DFT results

With r2SCAN+rVV10, we obtain for thallium hexachloroosmate (Tl2OsCl6) (I4/mmm, tetragonal) a ⟨V_Bader⟩(Tl) of 28.9 Å3, a ⟨V_Bader⟩(Os) of 13.4 Å3 and a ⟨V_Bader⟩(Cl) of 26.0 Å3. With r2SCAN meta-GGA, we obtain for Ti7Bi2 (P-62m) a ⟨V_Bader⟩(Ti) of 15.7 Å3 and a ⟨V_Bader⟩(Bi) of 32.3 Å3. With r2SCAN meta-GGA, we obtain for CaCu3Zn2 (Cmcm, orthorhombic) a ⟨V_Bader⟩(Ca) of 14.8 Å3, a ⟨V_Bader⟩(Cu) of 17.3 Å3 and a ⟨V_Bader⟩(Zn) of 16.0 Å3. With r2SCAN meta-GGA, we obtain for Pt3Ga2 (P63/mmc, hexagonal) a ⟨V_Bader⟩(Pt) of 19.1 Å3 and a ⟨V_Bader⟩(Ga) of 13.2 Å3. With r2SCAN meta-GGA, we obtain for Mn2CrSe3S (Cm, monoclinic) a ⟨V_Bader⟩(Mn) of 11.3 Å3, a ⟨V_Bader⟩(Cr) of 10.4 Å3, a ⟨V_Bader⟩(Se) of 26.9 Å3 and a ⟨V_Bader⟩(S) of 24.9 Å3. Calculations on La2MgRh3As4 (P-4m2, tetragonal) with r2SCAN meta-GGA yield a ⟨V_Bader⟩(La) of 21.6 Å3, a ⟨V_Bader⟩(Mg) of 6.0 Å3, a ⟨V_Bader⟩(Rh) of 19.8 Å3 and a ⟨V_Bader⟩(As) of 21.3 Å3. Calculations on Y4Ga2O9 (Pbcn, orthorhombic) with r2SCAN meta-GGA yield a ⟨V_Bader⟩(Y) of 12.9 Å3, a ⟨V_Bader⟩(Ga) of 8.4 Å3 and a ⟨V_Bader⟩(O) of 15.2 Å3. With r2SCAN meta-GGA, we obtain for Mg2VGa3 (Cmcm, orthorhombic) a ⟨V_Bader⟩(Mg) of 6.9 Å3, a ⟨V_Bader⟩(V) of 16.6 Å3 and a ⟨V_Bader⟩(Ga) of 24.7 Å3. With r2SCAN meta-GGA, we obtain for ScNiZn11 (C2/m, monoclinic) a ⟨V_Bader⟩(Sc) of 12.3 Å3, a ⟨V_Bader⟩(Ni) of 13.4 Å3 and a ⟨V_Bader⟩(Zn) of 14.6 Å3. With r2SCAN meta-GGA, we obtain for Sr3Ir2C (C2/c, monoclinic) a ⟨V_Bader⟩(Sr) of 20.7 Å3, a ⟨V_Bader⟩(Ir) of 34.8 Å3 and a ⟨V_Bader⟩(C) of 15.2 Å3. Calculations on FrNaS (P4/nmm, tetragonal) with r2SCAN+rVV10 yield a ⟨V_Bader⟩(Fr) of 42.1 Å3, a ⟨V_Bader⟩(Na) of 9.6 Å3 and a ⟨V_Bader⟩(S) of 40.2 Å3. Calculations on Sc2SnSe4 (C2/m, monoclinic) with r2SCAN+rVV10 yield a ⟨V_Bader⟩(Sc) of 10.8 Å3, a ⟨V_Bader⟩(Sn) of 23.8 Å3 and a ⟨V_Bader⟩(Se) of 34.2 Å3.